r2SCAN with HSE06 band edges predicts that the Sb self-interstitial in Ga₂SbP in I4̄2d, #122 (in the growth that favours it most) (remark: further charges may be stable) has a formation energy (E_F = E_g/2) of 3.53 eV. HSE06 with spin–orbit coupling predicts that ScInSe₂ in R3̄m, #166 has an intrinsic Seebeck coefficient along the a axis at 300 K of 270 μV K⁻¹, an intrinsic Seebeck coefficient along the a axis at 600 K of 78 μV K⁻¹, an intrinsic Seebeck coefficient along the a axis at 900 K of 15 μV K⁻¹ and a Seebeck coefficient along c at zero doping and T = 300 K of 585 μV K⁻¹. r2SCAN with HSE06 band edges predicts that Zr on Y's site in YB3O6 in Ibam has a (0/−1) level relative to the valence band maximum of 6.84 eV and a (0/−1) level's depth below the conduction band minimum of 0.09 eV. r2SCAN gives Co₂Rh₂IrPt₂ in C2/m, #12 a main component V_zz of the EFG tensor at Ir of 4.60 ×10²¹ V/m², an electric field gradient asymmetry η at the iridium nucleus of 0.05, an Ir quadrupolar coupling constant C_Q (absolute value) of 90.8 MHz, a highest nuclear quadrupole resonance frequency of iridium of 45.4 MHz, a main component V_zz of the EFG tensor at Pt of 3.35 ×10²¹ V/m² and an electric field gradient asymmetry η at the platinum nucleus of 0.45. HSE06 with spin–orbit coupling gives HfSiTe in P4/nmm, #129 an undoped Seebeck coefficient α at 600 K (scattering rate ∝ DOS) of 6 μV K⁻¹. r2SCAN gives LaMn2Ir3 in P6/mmm a main component V_zz of the EFG tensor at Ir of -19.3 ×10²¹ V/m², an electric field gradient asymmetry η at the iridium nucleus of 0.34, an Ir quadrupolar coupling constant C_Q (absolute value) of 380 MHz and a highest nuclear quadrupole resonance frequency of iridium of 194 MHz. r2SCAN+rVV10 shifted to the HSE06 gap predicts that C₃₈H₃₆ in P1̄, #2 has a direct-transition absorption coefficient α(589 nm) of 0.00 per μm and a limiting efficiency of a 0.5-micrometre-thick solar cell based on the direct absorption spectrum of 6.9 %. r2SCAN predicts that the 197Au Mössbauer spectrum of Ba8Au2In3 in Cmmm has an Au quadrupole splitting of 0.56 mm/s, a main component V_zz of the EFG tensor at Au of 5.22 ×10²¹ V/m² and an electric field gradient asymmetry η at the gold nucleus of 0.19. r2SCAN with spin–orbit coupling predicts that CrNi6Ag in P4/mmm has an orbital magnetic moment of chromium with spins along c of 0.006 μ_B and an orbital moment of Cr for a-axis magnetisation of 0.008 μ_B. r2SCAN gives 193Ir Mössbauer spectroscopy of IrPt₂Ge₄ in C2/m, #12 an Ir quadrupole splitting of 3.66 mm/s, a main component V_zz of the EFG tensor at Ir of 21.8 ×10²¹ V/m² and an electric field gradient asymmetry η at the iridium nucleus of 0.75. G0W0 from r2SCAN gives jeppeite (K₂Ti₆O₁₃) (on the r2SCAN structure) a calculated VBM–CBM gap of 4.56 eV. Experiment gives it a band gap of 3.5 eV (powder). r2SCAN with spin–orbit coupling predicts that Ba₆Co₂ON₆ in R3̄, #148 has a magnetocrystalline anisotropy constant of 0.13 MJ/m³, a magnetocrystalline anisotropy energy of 0.12 meV per magnetic atom, an anisotropy field B_a of 1.4 T, a magnetic hardness parameter κ of 1.79 and a theoretical (BH)_max of 10 kJ/m³. r2SCAN predicts that BaMg₄AuZn₂ in R3̄m, #166 has a main component V_zz of the EFG tensor at Au of 8.68 ×10²¹ V/m² and an electric field gradient asymmetry η at the gold nucleus of 0.00. r2SCAN+rVV10 gives 197Au Mössbauer spectroscopy of NaAg₂AuCl₈ in P2/m, #10 an Au quadrupole splitting of -0.95 mm/s, a main component V_zz of the EFG tensor at Au of -8.81 ×10²¹ V/m² and an electric field gradient asymmetry η at the gold nucleus of 0.28. r2SCAN+rVV10 shifted to the HSE06 gap gives HfCl₂ in P2₁/m, #11 a refractive index at 589 nm of 2.42. HSE06 with spin–orbit coupling predicts that holes in the valence band of rhombohedral Sb₂Se₃ in R3̄m, #166 has a Seebeck coefficient α for a doping density of 1e+21/cm³ at 600 K of 75 μV K⁻¹.